Relaxed structures from a DFT study of these cases:
- an S vacancy with added F near the interface of h-BN on monolayer MoS2
- an S vacancy near the interface of h-BN on monolayer MoS2

They can include metastable forms and reference structures, such as a clean host or a free molecule. Learned potentials proposed many of the starting structures, and made any amorphous part.

A periodic cell (B126Mo26N126S51, charge -1, net moment 1 μB), relaxed in r2SCAN+rVV10:
329
Lattice="11.4384 0 0 0 19.8119 0 0 0 16.3476" pbc="T T T"
S 9.319 1.453 1.428
S 0.985 0.696 1.457
S 6.223 2.232 1.452
S 3.162 2.996 1.498
S 0.052 3.753 1.492
S 8.461 4.502 1.496
S 5.356 5.288 1.516
S 2.262 6.041 1.536
S 10.631 6.796 1.549
S 7.563 7.554 1.55
S 11.081 15.181 1.547
S 7.999 15.943 1.537
S 4.92 16.707 1.535
S 1.846 17.465 1.529
S 10.208 18.228 1.484
S 7.118 18.989 1.478
S 4.046 19.75 1.508
S 4.471 8.326 1.555
S 1.39 9.085 1.563
S 9.753 9.841 1.566
S 6.675 10.601 1.567
S 3.592 11.37 1.567
S 0.515 12.131 1.568
S 8.875 12.888 1.563
S 5.794 13.653 1.56
S 2.717 14.419 1.558
Mo 10.662 0.248 2.969
Mo 7.567 1.008 2.964
Mo 4.489 1.723 3.048
Mo 1.388 2.472 3.035
Mo 9.741 3.158 3.015
Mo 6.688 3.986 3.039
Mo 3.596 4.76 3.071
Mo 0.501 5.506 3.087
Mo 8.88 6.261 3.092
Mo 5.798 7.043 3.095
Mo 2.71 7.804 3.108
Mo 11.07 8.564 3.116
Mo 7.995 9.324 3.117
Mo 4.913 10.095 3.119
Mo 1.833 10.86 3.122
Mo 10.193 11.621 3.122
Mo 7.114 12.385 3.118
Mo 4.035 13.152 3.117
Mo 0.956 13.92 3.115
Mo 9.318 14.683 3.104
Mo 6.24 15.447 3.098
Mo 3.164 16.21 3.097
Mo 0.081 16.983 3.077
Mo 8.448 17.754 3.056
Mo 5.371 18.503 3.065
Mo 2.28 19.259 3.061
S 0.904 0.735 4.597
S 6.303 2.216 4.591
S 3.153 2.972 4.605
S 0.023 3.661 4.603
S 8.45 4.4 4.605
S 5.371 5.241 4.619
S 2.267 6.002 4.644
S 8.006 15.99 4.637
S 4.932 16.741 4.643
S 1.837 17.499 4.634
S 10.192 18.346 4.586
S 7.175 19.087 4.581
S 4.044 19.772 4.616
S 10.628 6.764 4.656
S 7.559 7.523 4.658
S 4.476 8.303 4.662
S 1.394 9.071 4.67
S 9.752 9.834 4.674
S 6.675 10.599 4.672
S 3.596 11.371 4.674
S 0.516 12.139 4.674
S 8.875 12.906 4.669
S 5.798 13.673 4.665
S 2.719 14.44 4.664
S 11.074 15.219 4.655
B 5.143 0.091 7.92
N 8.955 0.09 7.885
B 2.692 0.563 7.932
N 6.504 0.562 7.91
B 0.241 1.034 7.909
N 4.054 1.035 7.946
N 1.603 1.506 7.947
B 9.228 1.506 7.876
B 6.776 1.978 7.913
N 10.59 1.978 7.891
N 8.138 2.45 7.888
B 10.863 3.392 7.931
B 8.411 3.865 7.914
N 9.773 4.336 7.929
N 8.955 6.694 7.945
N 3.236 16.599 7.937
B 3.509 18.015 7.918
B 1.057 18.487 7.924
N 4.871 18.487 7.921
N 2.419 18.959 7.913
B 10.044 18.958 7.917
B 7.594 19.43 7.906
N 11.406 19.43 7.913
B 4.326 2.45 7.98
B 1.876 2.921 7.988
N 5.687 2.922 7.968
N 3.237 3.393 8.027
N 0.786 3.864 7.992
B 5.959 4.336 7.983
B 3.508 4.807 8.046
N 7.32 4.808 7.952
B 1.058 5.278 8.019
N 4.87 5.279 8.037
B 10.046 5.75 7.953
B 7.593 6.222 7.956
N 11.407 6.221 7.996
B 5.141 6.693 8.02
B 2.691 7.164 8.041
N 6.503 7.166 7.984
B 0.241 7.636 7.993
N 4.052 7.637 8.036
N 1.602 8.108 8.019
B 9.228 8.109 7.954
B 6.776 8.581 7.975
N 10.59 8.581 7.969
B 4.325 9.051 8.002
N 8.138 9.053 7.963
B 1.874 9.523 7.997
N 5.687 9.524 7.988
N 3.236 9.995 7.993
B 10.861 9.997 7.987
N 0.785 10.468 7.993
B 8.411 10.469 7.995
B 5.96 10.94 7.997
N 9.773 10.941 8.011
B 3.508 11.411 7.984
N 7.322 11.412 8.02
B 1.056 11.884 8.001
N 4.871 11.883 7.996
N 2.419 12.355 7.987
B 10.044 12.356 8.045
N 11.406 12.828 8.038
B 5.144 13.299 8.006
B 2.691 13.771 7.983
N 6.505 13.77 8.048
B 0.239 14.243 8.03
N 4.054 14.241 7.985
N 1.601 14.714 7.994
B 6.777 15.185 8.034
B 4.326 15.657 7.967
B 1.873 16.129 7.96
N 5.688 16.128 7.989
B 10.861 16.6 7.998
N 0.784 17.072 7.96
B 8.41 17.071 7.995
B 5.96 17.543 7.951
N 9.772 17.543 7.978
N 7.322 18.014 7.953
N 2.419 5.75 8.062
B 7.594 12.828 8.052
N 8.956 13.299 8.08
B 9.227 14.714 8.07
N 10.588 15.186 8.055
N 8.138 15.657 8.057
N 5.144 0.088 11.216
B 8.956 0.089 11.208
N 2.692 0.56 11.216
B 6.505 0.56 11.211
N 0.241 1.032 11.209
B 4.054 1.032 11.216
B 1.603 1.504 11.214
N 9.229 1.504 11.203
N 6.778 1.975 11.209
B 10.59 1.976 11.209
N 4.327 2.447 11.218
B 8.139 2.447 11.21
N 1.875 2.919 11.22
B 5.688 2.919 11.218
B 3.237 3.39 11.225
N 10.863 3.391 11.217
B 0.786 3.862 11.226
N 8.412 3.862 11.22
N 5.961 4.334 11.229
B 9.773 4.334 11.227
N 3.51 4.806 11.238
B 7.322 4.806 11.233
N 1.058 5.278 11.242
B 4.871 5.277 11.242
B 2.42 5.749 11.248
N 10.046 5.749 11.244
N 7.595 6.221 11.25
B 5.688 16.127 11.249
B 3.237 16.599 11.247
N 10.863 16.599 11.242
B 0.786 17.071 11.239
N 8.412 17.071 11.234
N 5.961 17.542 11.233
B 9.774 17.542 11.23
N 3.51 18.014 11.232
B 7.322 18.014 11.225
N 1.059 18.486 11.225
B 4.871 18.486 11.226
B 2.42 18.957 11.224
N 10.046 18.957 11.214
N 7.595 19.429 11.211
B 11.407 19.429 11.215
B 11.408 6.221 11.252
N 5.144 6.693 11.257
B 8.956 6.692 11.255
N 2.693 7.165 11.264
B 6.505 7.164 11.261
N 0.241 7.636 11.268
B 4.054 7.636 11.268
B 1.603 8.108 11.273
N 9.229 8.108 11.271
N 6.778 8.58 11.275
B 10.591 8.579 11.275
N 4.327 9.052 11.279
B 8.14 9.051 11.277
N 1.876 9.523 11.283
B 5.688 9.523 11.28
B 3.237 9.995 11.284
N 10.863 9.995 11.284
B 0.786 10.466 11.285
N 8.412 10.466 11.284
N 5.961 10.938 11.285
B 9.774 10.938 11.284
N 3.51 11.41 11.286
B 7.322 11.41 11.284
N 1.059 11.882 11.285
B 4.871 11.882 11.284
B 2.42 12.353 11.283
N 10.046 12.353 11.282
N 7.595 12.825 11.279
B 11.408 12.825 11.28
N 5.143 13.297 11.278
B 8.957 13.297 11.275
N 2.693 13.768 11.275
B 6.505 13.769 11.272
N 0.242 14.24 11.27
B 4.054 14.24 11.27
B 1.603 14.712 11.266
N 9.229 14.712 11.263
N 6.777 15.184 11.259
B 10.591 15.184 11.258
N 4.326 15.655 11.257
B 8.139 15.656 11.252
N 1.876 16.127 11.252
B 1.877 2.918 14.445
N 3.238 3.39 14.419
B 3.51 4.805 14.432
N 4.871 5.277 14.446
N 2.421 5.748 14.445
N 8.14 15.653 14.445
B 5.144 0.088 14.514
N 8.957 0.087 14.494
B 2.693 0.561 14.504
N 6.506 0.56 14.501
B 0.242 1.031 14.494
N 4.055 1.032 14.489
N 1.605 1.504 14.472
B 9.229 1.502 14.505
B 6.777 1.975 14.49
N 10.592 1.974 14.49
B 4.327 2.447 14.453
N 8.139 2.446 14.501
N 5.688 2.919 14.454
B 10.865 3.389 14.488
N 0.788 3.861 14.45
B 8.412 3.861 14.512
B 5.96 4.333 14.468
N 9.775 4.332 14.513
N 7.322 4.805 14.506
B 1.06 5.275 14.47
B 10.047 5.746 14.539
B 7.594 6.219 14.546
N 11.409 6.218 14.519
B 5.143 6.69 14.501
B 2.693 7.161 14.498
N 6.504 7.162 14.546
N 4.054 7.634 14.511
N 1.604 8.105 14.539
B 10.046 12.353 14.526
B 7.596 12.824 14.513
N 11.407 12.825 14.532
N 8.957 13.296 14.481
N 6.507 13.767 14.506
B 0.241 14.24 14.517
N 1.603 14.711 14.547
B 9.229 14.711 14.461
B 6.779 15.182 14.486
N 10.59 15.182 14.469
B 1.875 16.127 14.549
N 5.69 16.125 14.512
B 10.862 16.598 14.484
N 0.785 17.069 14.522
B 8.412 17.069 14.46
B 5.962 17.541 14.512
N 9.773 17.54 14.461
N 7.323 18.011 14.478
B 1.058 18.485 14.528
N 4.872 18.484 14.536
N 2.421 18.957 14.541
B 10.046 18.955 14.491
B 7.595 19.427 14.497
N 11.408 19.428 14.505
N 8.957 6.69 14.573
B 0.242 7.633 14.553
B 9.229 8.105 14.593
B 6.777 8.577 14.58
N 10.591 8.577 14.59
B 4.326 9.048 14.563
N 8.14 9.05 14.598
B 1.876 9.52 14.575
N 5.688 9.521 14.58
N 3.237 9.993 14.582
B 10.863 9.993 14.585
N 0.786 10.465 14.584
B 8.412 10.466 14.576
B 5.962 10.937 14.577
N 9.774 10.938 14.565
B 3.51 11.409 14.591
N 7.324 11.409 14.554
B 1.058 11.881 14.573
N 4.873 11.88 14.579
N 2.42 12.353 14.586
B 5.145 13.296 14.554
B 2.693 13.768 14.573
N 4.055 14.239 14.564
B 4.328 15.655 14.552
N 3.238 16.598 14.564
B 3.51 18.014 14.553

A periodic cell (B126Mo26N126S51, charge -2, net moment 2 μB), relaxed in r2SCAN+rVV10:
329
Lattice="11.4384 0 0 0 19.8119 0 0 0 16.3476" pbc="T T T"
S 10.23 1.129 1.431
S 1.89 0.374 1.472
S 7.139 1.906 1.468
S 4.08 2.663 1.505
S 1.009 3.425 1.473
S 9.335 4.197 1.474
S 6.257 4.957 1.518
S 3.18 5.711 1.532
S 0.101 6.466 1.54
S 8.456 7.232 1.544
S 0.534 14.842 1.549
S 8.894 15.593 1.535
S 5.82 16.368 1.54
S 2.742 17.135 1.536
S 11.101 17.876 1.482
S 8.019 18.64 1.478
S 4.953 19.422 1.517
S 5.369 7.994 1.553
S 2.293 8.751 1.56
S 10.652 9.51 1.563
S 7.57 10.268 1.565
S 4.488 11.032 1.567
S 1.41 11.796 1.567
S 9.77 12.55 1.562
S 6.69 13.311 1.56
S 3.612 14.082 1.561
Mo 8.486 0.63 2.968
Mo 2.309 2.146 3.043
Mo 10.664 2.891 2.966
Mo 7.592 3.665 3.046
Mo 0.099 19.688 2.97
Mo 5.405 1.393 3.054
Mo 4.506 4.433 3.074
Mo 1.42 5.177 3.074
Mo 9.777 5.938 3.079
Mo 6.695 6.716 3.095
Mo 3.614 7.473 3.106
Mo 0.535 8.232 3.109
Mo 8.892 8.994 3.115
Mo 5.809 9.761 3.118
Mo 2.73 10.524 3.121
Mo 11.09 11.285 3.12
Mo 8.011 12.046 3.118
Mo 4.931 12.812 3.119
Mo 1.849 13.582 3.116
Mo 10.211 14.338 3.103
Mo 7.138 15.1 3.1
Mo 4.06 15.872 3.101
Mo 0.971 16.641 3.079
Mo 9.344 17.399 3.057
Mo 6.277 18.162 3.07
Mo 3.182 18.927 3.064
S 1.792 0.397 4.591
S 7.228 1.873 4.588
S 4.071 2.644 4.61
S 0.932 3.341 4.592
S 9.367 4.08 4.595
S 6.272 4.915 4.623
S 3.174 5.672 4.642
S 0.097 6.428 4.641
S 8.902 15.639 4.637
S 5.834 16.4 4.646
S 2.73 17.167 4.634
S 11.076 17.993 4.599
S 8.085 18.73 4.596
S 4.952 19.443 4.618
S 8.459 7.194 4.654
S 5.373 7.971 4.662
S 2.293 8.735 4.667
S 10.654 9.499 4.67
S 7.572 10.264 4.671
S 4.49 11.032 4.674
S 1.409 11.802 4.673
S 9.771 12.565 4.668
S 6.696 13.329 4.667
S 3.613 14.101 4.665
S 0.525 14.878 4.656
B 4.869 0.193 7.929
N 8.681 0.194 7.898
B 2.417 0.665 7.912
N 6.23 0.665 7.921
N 3.779 1.137 7.917
B 11.405 1.138 7.894
N 1.328 1.61 7.915
B 8.954 1.609 7.911
B 6.504 2.081 7.925
N 10.316 2.082 7.913
B 4.052 2.552 7.914
B 1.6 3.025 7.934
N 5.414 3.024 7.933
N 2.962 3.497 7.934
B 10.588 16.704 7.933
B 8.136 17.176 7.943
N 9.498 17.646 7.911
B 0.784 18.59 7.919
N 2.145 19.061 7.941
B 9.771 19.062 7.888
B 7.32 19.534 7.914
N 11.133 19.534 7.89
N 7.866 2.553 7.953
B 10.588 3.496 7.972
N 0.51 3.968 7.988
B 8.138 3.967 7.993
B 5.687 4.438 7.957
N 9.499 4.438 8.031
B 3.234 4.91 7.95
N 7.049 4.91 8.007
B 0.782 5.381 8.008
N 4.597 5.382 7.957
N 2.144 5.854 7.987
B 7.321 6.324 8.019
B 4.869 6.796 7.963
B 2.416 7.268 7.978
N 6.231 7.268 7.994
N 3.779 7.741 7.959
B 11.403 7.739 8.03
N 1.326 8.212 8.001
B 8.953 8.21 8.034
B 6.503 8.683 7.987
N 10.314 8.683 8.034
B 4.051 9.156 7.963
N 7.864 9.155 8.01
B 1.599 9.627 7.984
N 5.413 9.628 7.974
N 2.962 10.1 7.978
B 10.587 10.098 7.997
N 0.51 10.571 7.992
B 8.136 10.57 7.99
B 5.685 11.044 7.995
N 9.498 11.042 7.986
B 3.235 11.516 8.008
N 7.047 11.515 7.999
B 0.784 11.986 7.994
N 4.596 11.988 8.029
N 2.146 12.459 8.027
B 9.77 12.458 7.975
B 7.318 12.931 8.006
N 11.133 12.93 7.986
N 8.68 13.402 7.985
B 2.418 13.874 8.048
B 11.406 14.345 7.985
N 1.329 14.816 8.03
B 8.953 14.818 7.97
B 6.501 15.29 8.031
N 10.316 15.288 7.961
N 7.863 15.76 7.988
B 1.601 16.232 8.007
N 2.962 16.703 8.042
N 0.512 17.174 7.953
B 5.685 17.647 7.994
B 3.234 18.118 7.985
N 7.046 18.118 7.952
N 4.596 18.589 7.982
B 9.771 5.852 8.052
N 11.132 6.325 8.056
N 8.681 6.796 8.061
B 4.868 13.403 8.056
N 6.229 13.874 8.05
N 3.779 14.346 8.085
B 4.051 15.761 8.065
N 5.412 16.232 8.056
N 4.868 0.193 11.22
B 8.681 0.193 11.211
N 2.417 0.664 11.214
B 6.23 0.665 11.217
B 3.779 1.136 11.218
N 11.404 1.136 11.205
B 1.328 1.608 11.211
N 8.953 1.608 11.207
N 6.502 2.08 11.216
B 10.315 2.079 11.209
N 4.051 2.551 11.222
B 7.864 2.551 11.215
N 1.6 3.023 11.218
B 5.412 3.023 11.225
B 2.961 3.494 11.226
N 10.587 3.494 11.216
B 0.51 3.966 11.224
N 8.136 3.966 11.225
N 5.685 4.438 11.236
B 9.498 4.438 11.228
N 3.234 4.91 11.241
B 7.047 4.909 11.239
N 0.783 5.382 11.24
B 4.596 5.381 11.246
B 2.145 5.853 11.248
N 9.77 5.853 11.245
N 1.6 16.231 11.247
B 2.962 16.703 11.244
N 10.587 16.703 11.237
B 0.51 17.175 11.234
N 8.136 17.174 11.235
N 5.685 17.646 11.236
B 9.498 17.646 11.228
N 3.234 18.118 11.231
B 7.047 18.118 11.229
N 0.783 18.59 11.219
B 4.596 18.59 11.228
B 2.145 19.061 11.22
N 9.77 19.061 11.213
N 7.319 19.533 11.216
B 11.132 19.533 11.211
N 7.319 6.325 11.254
B 11.132 6.325 11.25
N 4.868 6.797 11.262
B 8.681 6.796 11.257
N 2.417 7.269 11.264
B 6.23 7.268 11.265
B 3.779 7.74 11.27
N 11.405 7.74 11.266
B 1.328 8.212 11.271
N 8.953 8.212 11.271
N 6.502 8.684 11.277
B 10.315 8.684 11.274
N 4.051 9.155 11.28
B 7.864 9.155 11.278
N 1.6 9.627 11.281
B 5.413 9.627 11.282
B 2.962 10.099 11.283
N 10.587 10.099 11.282
B 0.511 10.571 11.282
N 8.136 10.571 11.284
N 5.685 11.042 11.285
B 9.498 11.042 11.282
N 3.234 11.514 11.284
B 7.047 11.514 11.283
N 0.783 11.986 11.282
B 4.596 11.986 11.283
B 2.145 12.458 11.28
N 9.77 12.457 11.279
N 7.319 12.929 11.278
B 11.132 12.93 11.276
N 4.868 13.401 11.277
B 8.681 13.401 11.273
N 2.417 13.872 11.272
B 6.23 13.873 11.272
B 3.779 14.345 11.268
N 11.404 14.344 11.265
B 1.327 14.816 11.261
N 8.953 14.816 11.26
N 6.502 15.288 11.259
B 10.315 15.288 11.254
N 4.051 15.759 11.256
B 7.864 15.76 11.252
B 5.413 16.232 11.25
N 10.315 2.077 14.449
B 10.587 3.491 14.433
N 0.51 3.964 14.443
B 8.137 3.962 14.448
N 9.498 4.435 14.407
B 9.77 5.848 14.439
N 2.961 16.698 14.447
B 4.867 0.188 14.51
N 8.681 0.19 14.508
B 2.416 0.66 14.513
N 6.229 0.66 14.508
N 3.778 1.132 14.518
B 11.403 1.133 14.494
N 1.327 1.605 14.496
B 8.954 1.605 14.479
B 6.503 2.076 14.506
B 4.051 2.547 14.529
N 7.865 2.548 14.463
B 1.598 3.02 14.493
N 5.413 3.019 14.514
N 2.961 3.491 14.515
B 5.686 4.433 14.517
B 3.233 4.905 14.532
N 7.047 4.905 14.472
B 0.781 5.377 14.472
N 4.596 5.377 14.541
N 2.143 5.849 14.516
B 7.32 6.319 14.497
N 11.131 6.321 14.452
N 8.68 6.792 14.464
N 6.23 7.263 14.548
B 11.403 7.734 14.513
B 8.952 8.205 14.519
N 10.313 8.678 14.525
N 4.596 11.983 14.546
N 2.145 12.454 14.542
B 4.867 13.398 14.505
B 2.417 13.869 14.503
N 6.229 13.869 14.504
N 3.779 14.34 14.463
B 11.405 14.341 14.548
N 1.328 14.811 14.499
B 6.501 15.285 14.493
N 10.315 15.284 14.549
B 4.05 15.756 14.452
N 7.862 15.756 14.518
B 1.6 16.227 14.485
N 5.412 16.227 14.45
B 10.587 16.7 14.537
N 0.511 17.169 14.504
B 8.135 17.172 14.523
B 5.684 17.642 14.476
N 9.497 17.642 14.535
B 3.233 18.113 14.474
N 7.045 18.114 14.496
B 0.783 18.586 14.509
N 4.595 18.585 14.473
N 2.144 19.056 14.491
B 9.77 19.058 14.527
B 7.319 19.529 14.512
N 11.132 19.529 14.512
B 4.868 6.791 14.567
B 2.415 7.263 14.558
N 3.778 7.735 14.589
N 1.326 8.207 14.552
B 6.502 8.678 14.574
N 7.863 9.15 14.557
B 4.05 9.15 14.601
B 1.599 9.622 14.583
N 5.413 9.623 14.596
N 2.961 10.095 14.594
B 10.586 10.093 14.572
N 0.51 10.566 14.581
B 8.135 10.565 14.581
B 5.684 11.039 14.578
N 9.497 11.037 14.585
B 3.234 11.511 14.566
N 7.046 11.51 14.574
B 0.783 11.982 14.574
B 9.77 12.454 14.587
B 7.318 12.927 14.556
N 11.132 12.925 14.573
N 8.68 13.398 14.568
B 8.952 14.814 14.554

A periodic cell (B126Mo26N126S51, charge -3, net moment 1 μB), relaxed in r2SCAN+rVV10:
329
Lattice="11.4384 0 0 0 19.8119 0 0 0 16.3476" pbc="T T T"
S 10.316 1.635 1.429
S 5.035 0.116 1.518
S 1.975 0.878 1.472
S 7.221 2.41 1.466
S 4.166 3.166 1.505
S 1.097 3.928 1.473
S 9.423 4.7 1.474
S 6.346 5.456 1.519
S 3.269 6.209 1.533
S 0.191 6.965 1.543
S 8.55 7.73 1.546
S 0.627 15.359 1.55
S 8.986 16.109 1.534
S 5.909 16.884 1.54
S 2.829 17.646 1.537
S 11.188 18.386 1.481
S 8.102 19.149 1.476
S 5.464 8.492 1.555
S 2.386 9.254 1.562
S 10.747 10.014 1.565
S 7.668 10.774 1.568
S 4.586 11.543 1.569
S 1.505 12.31 1.57
S 9.867 13.064 1.563
S 6.787 13.828 1.561
S 3.707 14.6 1.562
Mo 0.183 0.385 2.97
Mo 8.572 1.138 2.965
Mo 2.395 2.65 3.043
Mo 10.752 3.394 2.966
Mo 7.68 4.165 3.044
Mo 5.49 1.898 3.054
Mo 4.595 4.932 3.073
Mo 1.51 5.675 3.074
Mo 9.869 6.434 3.078
Mo 6.787 7.212 3.093
Mo 3.706 7.97 3.103
Mo 0.627 8.732 3.107
Mo 8.989 9.496 3.111
Mo 5.905 10.263 3.115
Mo 2.826 11.032 3.118
Mo 11.184 11.797 3.116
Mo 8.11 12.562 3.114
Mo 5.027 13.331 3.116
Mo 1.944 14.101 3.113
Mo 10.304 14.857 3.1
Mo 7.232 15.62 3.097
Mo 4.15 16.39 3.099
Mo 1.058 17.157 3.079
Mo 9.43 17.914 3.054
Mo 6.363 18.674 3.07
Mo 3.266 19.437 3.065
S 5.034 0.136 4.617
S 1.876 0.902 4.591
S 7.312 2.377 4.588
S 4.156 3.147 4.611
S 1.019 3.844 4.593
S 9.455 4.583 4.595
S 6.362 5.416 4.621
S 3.263 6.173 4.639
S 0.188 6.93 4.637
S 8.553 7.695 4.647
S 8.993 16.154 4.633
S 5.922 16.913 4.642
S 2.818 17.677 4.632
S 11.161 18.502 4.6
S 8.169 19.24 4.595
S 5.468 8.471 4.655
S 2.385 9.238 4.659
S 10.748 10.004 4.661
S 7.67 10.771 4.662
S 4.588 11.542 4.665
S 1.505 12.314 4.664
S 9.868 13.079 4.66
S 6.793 13.846 4.659
S 3.708 14.618 4.659
S 0.618 15.392 4.651
B 4.842 0.038 7.919
B 2.39 0.511 7.93
N 6.204 0.51 7.945
N 3.752 0.982 7.926
B 4.024 2.397 7.926
N 5.387 2.868 7.947
N 2.934 3.341 7.947
B 5.659 4.283 7.944
B 3.206 4.755 7.935
N 4.569 5.227 7.932
B 4.841 6.642 7.937
N 10.288 15.132 7.948
B 10.56 16.548 7.931
N 0.484 17.019 7.943
B 8.109 17.02 7.94
B 5.658 17.491 7.949
N 9.471 17.492 7.937
B 3.207 17.963 7.937
N 7.02 17.963 7.947
B 0.756 18.436 7.936
N 4.569 18.434 7.935
N 2.118 18.907 7.936
B 9.744 18.908 7.947
B 7.294 19.379 7.944
N 8.655 0.039 7.973
B 11.378 0.982 7.959
N 1.3 1.455 7.969
B 8.927 1.454 7.976
B 6.477 1.925 7.955
N 10.288 1.926 7.973
N 7.838 2.396 8.001
B 1.572 2.869 7.964
B 10.56 3.34 7.996
N 0.483 3.812 8.005
B 8.11 3.811 7.998
N 9.471 4.283 8.028
N 7.021 4.754 7.983
B 0.755 5.226 7.98
N 2.116 5.699 7.957
B 9.743 5.697 7.999
B 7.293 6.169 7.967
N 11.104 6.17 7.996
N 8.654 6.641 7.99
B 2.39 7.113 7.95
N 6.203 7.114 7.957
N 3.752 7.587 7.955
B 11.377 7.584 7.966
N 1.3 8.058 7.969
B 8.925 8.056 7.965
B 6.475 8.529 7.973
N 10.287 8.528 7.966
B 4.024 9.002 7.993
N 7.836 9.001 7.977
B 1.574 9.472 7.989
N 5.386 9.474 8.015
N 2.935 9.945 8.031
B 10.56 9.944 7.965
N 0.484 10.416 7.995
B 8.108 10.416 7.986
B 5.657 10.889 8.046
N 9.47 10.888 7.977
N 7.019 11.36 8.037
B 0.757 11.831 8.01
B 9.743 12.303 7.976
B 7.291 12.775 8.025
N 11.106 12.774 7.992
N 8.652 13.246 7.992
B 2.39 13.717 8.049
B 11.378 14.189 7.974
N 1.301 14.66 8.008
B 8.925 14.661 7.96
B 6.474 15.133 8.006
B 4.023 15.604 8.017
N 7.835 15.604 7.969
B 1.573 16.076 7.97
N 5.385 16.075 8.005
N 2.935 16.547 7.984
N 11.105 19.379 7.961
B 3.208 11.359 8.063
N 4.569 11.831 8.095
N 2.118 12.302 8.066
B 4.84 13.246 8.079
N 6.202 13.718 8.062
N 3.751 14.189 8.078
N 4.841 0.037 11.228
B 8.654 0.037 11.219
N 2.39 0.508 11.222
B 6.202 0.509 11.224
B 3.751 0.98 11.224
N 11.377 0.98 11.212
B 1.3 1.452 11.217
N 8.926 1.452 11.212
N 6.475 1.924 11.221
B 10.288 1.924 11.213
N 4.024 2.396 11.225
B 7.837 2.396 11.218
N 1.573 2.867 11.22
B 5.385 2.867 11.226
B 2.934 3.339 11.227
N 10.56 3.339 11.216
B 0.483 3.811 11.223
N 8.109 3.811 11.224
N 5.658 4.282 11.234
B 9.471 4.282 11.225
N 3.207 4.754 11.237
B 7.02 4.754 11.235
N 0.756 5.226 11.235
B 4.569 5.226 11.242
B 2.117 5.697 11.243
N 9.743 5.698 11.239
N 7.292 6.169 11.248
B 11.105 6.169 11.244
B 8.654 6.641 11.25
N 10.56 16.547 11.248
B 0.484 17.019 11.244
N 8.109 17.019 11.245
N 5.658 17.491 11.244
B 9.471 17.491 11.239
N 3.207 17.962 11.24
B 7.02 17.963 11.238
N 0.756 18.434 11.23
B 4.569 18.434 11.237
B 2.118 18.906 11.23
N 9.743 18.905 11.224
N 7.292 19.377 11.226
B 11.105 19.377 11.221
N 4.841 6.641 11.254
N 2.39 7.113 11.256
B 6.203 7.112 11.257
B 3.752 7.584 11.261
N 11.377 7.585 11.258
B 1.3 8.056 11.263
N 8.926 8.056 11.263
N 6.475 8.528 11.268
B 10.288 8.528 11.265
N 4.024 8.999 11.271
B 7.837 8.999 11.27
N 1.573 9.471 11.273
B 5.386 9.471 11.273
B 2.935 9.943 11.275
N 10.56 9.943 11.274
B 0.483 10.415 11.275
N 8.109 10.415 11.276
N 5.658 10.886 11.278
B 9.471 10.886 11.276
N 3.207 11.358 11.278
B 7.02 11.358 11.277
N 0.756 11.83 11.277
B 4.569 11.83 11.277
B 2.118 12.302 11.277
N 9.743 12.302 11.276
N 7.292 12.773 11.276
B 11.105 12.774 11.274
N 4.841 13.245 11.275
B 8.654 13.245 11.273
N 2.39 13.717 11.272
B 6.203 13.717 11.272
B 3.752 14.189 11.27
N 11.377 14.189 11.268
B 1.301 14.661 11.265
N 8.926 14.66 11.265
N 6.475 15.132 11.264
B 10.288 15.132 11.261
N 4.024 15.604 11.261
B 7.837 15.604 11.258
N 1.573 16.075 11.255
B 5.386 16.076 11.256
B 2.935 16.547 11.252
B 11.376 0.979 14.443
B 8.928 1.45 14.424
N 10.288 1.921 14.381
N 7.838 2.392 14.424
B 10.56 3.335 14.409
N 0.483 3.808 14.432
B 8.11 3.806 14.447
N 9.471 4.279 14.414
B 4.842 0.035 14.54
N 8.655 0.035 14.46
B 2.389 0.508 14.517
N 6.204 0.506 14.506
N 3.752 0.978 14.523
N 1.3 1.45 14.456
B 6.477 1.921 14.489
B 4.024 2.393 14.525
B 1.572 2.865 14.472
N 5.387 2.864 14.507
N 2.933 3.336 14.507
B 5.659 4.278 14.528
B 3.206 4.75 14.543
N 7.021 4.75 14.493
B 0.755 5.221 14.497
N 2.116 5.694 14.535
B 9.743 5.692 14.487
B 7.293 6.164 14.534
N 11.104 6.165 14.502
N 8.654 6.636 14.521
B 4.024 8.997 14.548
N 5.386 9.469 14.532
N 2.936 9.941 14.522
B 5.657 10.884 14.511
B 3.208 11.355 14.497
N 7.019 11.356 14.523
B 0.757 11.827 14.548
N 4.569 11.827 14.467
N 2.118 12.298 14.494
B 7.291 12.771 14.53
B 4.84 13.242 14.475
B 2.39 13.713 14.498
N 6.202 13.714 14.488
N 3.751 14.185 14.467
N 1.301 14.656 14.525
B 6.474 15.129 14.521
B 4.023 15.6 14.505
N 7.835 15.601 14.548
B 1.573 16.072 14.539
N 5.385 16.072 14.509
N 2.934 16.543 14.52
N 0.484 17.016 14.545
B 5.658 17.488 14.539
N 9.471 17.489 14.543
B 3.206 17.96 14.544
N 7.02 17.96 14.53
B 0.755 18.433 14.528
N 4.568 18.431 14.541
N 2.117 18.903 14.527
B 9.744 18.905 14.501
B 7.294 19.375 14.51
N 11.105 19.376 14.476
N 4.569 5.222 14.556
B 4.841 6.637 14.573
B 2.389 7.108 14.566
N 6.203 7.109 14.561
N 3.752 7.582 14.569
B 11.377 7.579 14.559
N 1.3 8.053 14.562
B 8.926 8.051 14.568
B 6.475 8.525 14.563
N 10.288 8.524 14.573
N 7.836 8.997 14.566
B 1.574 9.468 14.559
B 10.561 9.939 14.587
N 0.485 10.412 14.562
B 8.108 10.412 14.569
N 9.47 10.884 14.58
B 9.743 12.299 14.58
N 11.106 12.77 14.563
N 8.652 13.242 14.559
B 11.378 14.185 14.564
B 8.925 14.658 14.571
N 10.288 15.129 14.576
B 10.56 16.546 14.566
B 8.109 17.017 14.552
